Compound, Theory, Remark, Schottky barrier height for electrons [eV], Schottky barrier height for holes [eV]
LaGe/InGaAs2(001), r2SCAN with HSE06 band edges, this method failed its lab check, -0.14, 0.65
Fm-3m Rh(111) on F-43m ZnSe(111)A, r2SCAN+rVV10 with HSE06 band edges, this method failed a lab check: a barrier's change between two metals on one substrate, 1.45, 0.90
cubic ZrN(100)/cubic In2O3(100) contact, r2SCAN+rVV10 with HSE06 band edges, this method failed a lab check: a barrier's change between two metals on one substrate, -0.54, 3.14
Hf/CdS(000-1), r2SCAN with HSE06 band edges, this method failed a lab check: a barrier's change between two contacts on one III–V crystal; this method failed a lab check: a barrier's change between two nitrides or other such compounds on Si or Ge, 0.04, 2.12